When MeCp-precovered Ir(111) (1.9 ligands/nm²) with adsorbed H<sub>2</sub>O<sub>2</sub> (A = 1.61 nm²) is calculated with rev-vdW-DF2, the shortest O-Ir distance (adsorbate O, surface Ir) is 2.34 Å, the longest O-H bond length in the adsorbate is 1.01 Å and the O-O bond length of the adsorbed species is 1.49 Å.